crystal & system & method & remark & result \\
\hline
clean Cu(111) & reaction [C4H11O3Si]* + HfCp(NMe2)3 → NMe2* + [C4H11O3Si]Hf(C5H5)(NMe2)2* (HfCp(NMe2)3 = (cyclopentadienyl)tris(dimethylamido)hafnium) at a full inhibitor layer of butyltrihydroxysilane (bound by Si(nBu)(OH)3 → SiC4H11O3* + ½ H2; 5.4 per nm²), 1.48 nm² surface unit cell & optB88-vdW//r²SCAN+rVV10 & not checked against measurements; a surface atom is drawn up, over an unknown barrier; an inhibitor lifts off the surface, over an unknown barrier; from a constrained structure, not a true saddle; the reference layer relaxed to a lower form & ΔE‡ relative to the separated reactants 3.19 eV; activation energy Ea referenced to the adsorbed state 3.95 eV \\
clean Ru(0001) & tetrakis(dimethylamido)hafnium adsorbed on a full inhibitor layer of 1,3-diisopropylimidazol-2-ylidene (bound by IiPr → C9H15N2* + ½ H2; 1.9 per nm²), 1.57 nm² surface unit cell & transition-state theory on r²SCAN+rVV10 & not checked against measurements; with estimated vibrations & Arrhenius E_des for intact molecular desorption at 250 °C 0.65 eV; log10 of the prefactor of molecular desorption in s⁻¹ at 250 °C 19.1; log10 k_des (k_des in s⁻¹) for desorption of the intact molecule at 150 °C 11.3; log10 k_des (k_des in s⁻¹) for desorption of the intact molecule at 250 °C 12.8 \\
amorphous SiO2 with 4.1 OH per nm² & reaction Mo(CO)6 → Mo(CO)5* + CO at a full inhibitor layer of octylphosphonic acid (bound by OctPO3H2 + OH* → PC8H18O3* + H2O; 4.1 per nm²), 1.45 nm² cell, gas at 10 Pa & transition-state theory on HSE06-D3(BJ)//r²SCAN+rVV10 & not checked against measurements; from a constrained structure, not a true saddle; one patch of a glass that a learned potential made; the final products' energy is unknown; the slab has a lower form; with estimated vibrations & log10 of the net rate per site in s⁻¹ at 150 °C, for this reaction in the absence of competing ones -71.6; log10 of the net rate per site in s⁻¹ at 250 °C, for this reaction in the absence of competing ones -58.0; log10 of the net rate per site in s⁻¹ at 350 °C, for this reaction in the absence of competing ones -48.8 \\
a-HfO2 (6.7 OH/nm²) bearing O-MoO2Br* from O-H* + MoO2Br2 → O-MoO2Br* + HBr & H2 adsorbed, 1.19 nm² surface unit cell & ωB97M-V//r²SCAN+rVV10 & not checked against measurements; one patch of a glass that a learned potential made & adsorption energy for molecular (undissociated) adsorption, negative if favorable -0.16 eV \\
bare TiN(100) & reaction [C4H10Si]H* + MoCl5 → [C4H10Si]MoCl4* + HCl at a full inhibitor layer of butylsilane (bound by SiH3(nBu) → SiC4H11* + ½ H2; 5.6 per nm²), less one molecule per cell,, 1.78 nm² cell, gas at 10 Pa & transition-state theory on r²SCAN+rVV10 & not checked against measurements; a lower path may exist; from a constrained structure, not a true saddle; other bonds change too; the adsorbed precursor is ionized, so this holds only at about one per cell; the true top may be higher; with estimated vibrations & kB T² d ln k/dT for the reaction from the adsorbed state at 400 °C 3.05 eV; log10 of the attempt frequency for reaction from the adsorbed state in s⁻¹ at 400 °C 10.8; decadic logarithm of the rate coefficient in s⁻¹ for reaction out of the adsorbed state at 400 °C -12.0 \\
Si(100)(2×1) saturated with one NH2/H pair per dimer (all NH2 on one side of the row) & reaction Si-H* + Hf(MeCp)2Me(OMe) → Si-Hf(MeCp)2(OMe)* + CH4 (Hf(MeCp)2Me(OMe) = methoxo(methyl)bis(methylcyclopentadienyl)hafnium), 1.18 nm² surface unit cell & r²SCAN+rVV10 & this method missed its lab check on barriers; crowded by its periodic images & activation energy Ea referenced to the adsorbed state 1.59 eV \\
amorphous Al2O3 with 7.2 OH per nm², carrying the product of O-H* + Ru(C6H6)(chd) → O-Ru(C6H6)(chd·H)* & H2 adsorbed, 1.11 nm² cell & optB88-vdW//r²SCAN+rVV10 & not checked against measurements; one patch of a glass that a learned potential made; the slab has a lower form & adsorption energy for molecular (undissociated) adsorption, negative if favorable -0.15 eV \\
clean Mo(110) & reaction Ru(EtCp)(dmpd) → C14H19Ru* + H* (by C-H scission; Ru(EtCp)(dmpd) = (2,4-dimethylpentadienyl)(ethylcyclopentadienyl)ruthenium), 1.12 nm² slab cell, gas phase at 10 Pa & transition-state theory on rev-vdW-DF2//r²SCAN+rVV10 & this method missed its lab check on sticking probabilities; a lower path may exist; crowded by its periodic images; the adsorbed molecule has a nearly broken bond & kB T² d ln k/dT for the reaction from the adsorbed state at 250 °C 0.61 eV; decadic logarithm of the rate coefficient in s⁻¹ for reaction out of the adsorbed state at 250 °C 6.9 \\
Ge(100)-(2×1) with two H per dimer, one on each dimer atom & reaction MoCl5 → MoCl4* + Cl*, 1.28 nm² surface unit cell & rev-vdW-DF2//r²SCAN+rVV10 & not checked against measurements & ΔEr for forming the adsorbed products from the non-interacting reactants, with the surface annealed -0.88 eV \\
hydroxylated (0001) surface of hexagonal La2O3 with 10.0 OH groups per nm² & reaction O-H* + RuO4 → O-RuO3(OH)*, 1.20 nm² surface unit cell & HSE06-D3(BJ)//r²SCAN+rVV10 & not checked against measurements; the slab has a lower form; the surface has many forms, and lower ones may exist & ΔEr for forming the adsorbed products from the non-interacting reactants, with the surface annealed -0.46 eV \\
clean Ir(111) & bis(ethylcyclopentadienyl)ruthenium adsorbed on a full inhibitor layer of (dimethylamino)trimethylsilane (bound by SiMe3(NMe2) → SiC5H14N* + ½ H2; 1.9 per nm²), 1.59 nm² slab cell, gas phase at 10 Pa & transition-state theory on rev-vdW-DF2//r²SCAN+rVV10 & not checked against measurements; with estimated vibrations & log10 θ_mol,eq (fractional, non-reactive) at 250 °C -7.9 \\
β-Si3N4(0001) with 6.0 OH and 6.0 NH per nm², carrying the product of O-H* + Ru(EtCp)(dmpd) → O-Ru(EtCp)* + Hdmpd & reaction Ru(EtCp)* + H2 → RuH* + EtCpH, 1.50 nm² surface unit cell & ωB97M-V//r²SCAN+rVV10 & not checked against measurements; a lower path may exist; includes a rearrangement of the surface; the reference surface relaxed to a lower form; the slab has a lower form & activation energy Ea referenced to the adsorbed state 1.54 eV \\
H-terminated Co(0001) with one H atom in every fcc hollow & reaction MoCl5 → MoCl4* + Cl*, 0.84 nm² surface unit cell & r²SCAN+rVV10 & the saddle may be that of another motion & Bader charge on the reacting Mo atom in the transition state 1.85 e; Bader charge on the reacting Cl atom in the transition state -0.55 e \\
bare cubic TaN(100), distorted & reaction Ru(acac)3 → Ru(acac)2* + acac* (Ru(acac)3 = tris(acetylacetonato)ruthenium), 1.54 nm² cell & RPBE//r²SCAN+rVV10 & r2SCAN+rVV10 missed its lab check on barriers; crowded by its periodic images; from a constrained structure, not a true saddle; its electronic state is in doubt; the adsorbed molecule has a nearly broken bond; the ideal slab's distortion is peculiar to this cell & activation energy Ea referenced to the adsorbed state 0.26 eV \\
bare W(110) & SiH3(NSi2H6) adsorbed on a full inhibitor layer of aniline (bound by aniline → C6H6N* + ½ H2; 2.7 per nm²), 1.48 nm² cell & rev-vdW-DF2//r²SCAN+rVV10 & not checked against measurements; it binds more strongly between the inhibitors & adsorption energy for molecular (undissociated) adsorption, negative if favorable -0.61 eV \\
disordered RuO2 layer on Ru(0001), with 3.8 OH per nm² (a model of ruthenium's native oxide) & bis(ethylcyclopentadienyl)ruthenium adsorbed on a full inhibitor layer of butanethiol (bound by BuSH + OH* → C4H9S* + H2O; 3.8 per nm²), 1.57 nm² surface unit cell & rev-vdW-DF2//r²SCAN+rVV10 & not checked against measurements; its electronic state is in doubt; one patch of a glass that a learned potential made & adsorption energy for molecular (undissociated) adsorption, negative if favorable -0.60 eV \\